Calculations on BeZn4S5 (I-4m2) with BEEF-vdW yield a formation energy from the elements of -0.90 eV/atom.

Calculations on tetragonal SrFeCoSi2 (I-4m2) with r2SCAN yield a mean atomic volume of 16.7 Å3/atom.

Calculations on rhombohedral NaScSeTe (R3m) with HSE06 yield a CBM effective mass of 0.58 m₀.

With PET-OMat-S (machine-learned potential), we obtain for rhombohedral CdAl4As4S (R3m) a bulk modulus B of 63 GPa.

When MnRh (tetragonal CuAu (L1_0) type, P4/mmm) is measured, the ordered moment is 2.3 μB (for Mn, 77 K, neutron diffraction). With LDA (VWN), we obtain for MnRh (Pm-3m) (remark: not the ground state) a D(E) averaged from about 0.4 eV below to about 0.4 eV above E_F of 1.219 states/eV per atom and a largest on-site spin moment of 3.419 μB.

Calculations on Li2GaAlO4 (I-4) with r2SCAN (remark: without LO-TO splitting) yield an ω_max(Γ) of 736 cm⁻¹.

Calculations on orthorhombic W5Pt (Cmmm) with rev-vdW-DF2 yield a computed band gap of 0.00 eV.

Calculations on triclinic RbSnInF6 (P1) with PET-MAD-S 1.6 (machine-learned potential) (remark: doubtful) yield a lowest optical-branch frequency at the BZ center (negative for an imaginary mode) of 40.07 cm⁻¹.

Calculations on trigonal MgLaNi2As2 (P-3m1) with PBEsol yield a bulk modulus B of 113 GPa.

Calculations on Ta2Mn (I4/mmm) with HSE06 yield a single-crystal elastic constant C13 of 149.1 GPa, a single-crystal elastic constant C33 of 405.6 GPa, a single-crystal elastic constant C44 of 133.4 GPa, a polycrystalline Poisson's ratio ν (Hill average) of 0.261, a polycrystalline longitudinal sound velocity of 5.290 km s⁻¹ and an aggregate shear-wave velocity V_S of 3.010 km s⁻¹.

Calculations on cubic ScAuGe (F-43m) (uniaxial [111] strain of +0.8%) with EV93 yield a computed band gap of 0.33 eV.

With LDA, we obtain for monoclinic Mg6S5 (C2/m) (remark: doubtful: it includes the strain energy of another functional's geometry) a formation energy from the elements of -1.34 eV/atom.

Calculations on cubic lithium potassium sulphate (F-43m) with PBEsol (remark: doubtful) yield a harmonic average of the effective mass of holes over crystal directions of 2.546 m₀.

With r2SCAN+D4, we obtain for Al3InS6 (Cm) (+3% biaxial strain in the (001) plane) an E_strain of 10.78 meV/atom and a mean in-plane stress (negative in compression) of 2.192 GPa.

With r2SCAN+D3(BJ), we obtain for monoclinic V2PtS4Se2 (C2/m) a mean atomic volume of 18.8 Å3/atom.

Calculations on BaSbAsO6 (P312) (at 8 GPa) with TM yield a mean atomic volume of 13.7 Å3/atom.

Calculations on hexagonal RbBaCO3F (P-6m2) with r2SCAN+D3(BJ) yield a mean atomic volume of 18.9 Å3/atom.

Calculations on monoclinic CaIn2Cl4 (C2/m) with rVV10 yield a lowest optical-branch frequency at the BZ center (negative for an imaginary mode) of 25.11 cm⁻¹.

With LDA, we obtain for hexagonal Zr2S (P63/mmc) (uniaxial [0001] strain of +1.5%) a lowest optical-branch frequency at the BZ center (negative for an imaginary mode) of 75.01 cm⁻¹.

Calculations on TiRuIrSn (I-4m2) with PET-OMAD-S (machine-learned potential) yield a formation energy from the elements of -0.57 eV/atom.

With SevenNet-0 (machine-learned potential), we obtain for rhombohedral Mg2Pd3As (R-3m) a formation energy from the elements of -0.61 eV/atom.

With PET-OMAD-S (machine-learned potential), we obtain for tetragonal ScSi2TaO8 (I-4) a G_VRH of 106.4 GPa, a polycrystalline Young's modulus (Hill) of 277.5 GPa, a single-crystal elastic constant C11 of 456.4 GPa, a single-crystal elastic constant C12 of 188.4 GPa, a single-crystal elastic constant C13 of 139.5 GPa and a single-crystal elastic constant C33 of 325.2 GPa.

Calculations on trigonal LaYCu2S4 (P-3m1) ((11-20) in-plane biaxial strain of +1.5%) with r2SCAN yield a computed smallest valence-to-conduction band gap at the same k-point of 2.289 eV.

Calculations on monoclinic ordered AuInSe0.5S1.5 (Cm) with PBEsol (remark: without LO-TO splitting) yield an ω_max(Γ) of 337 cm⁻¹.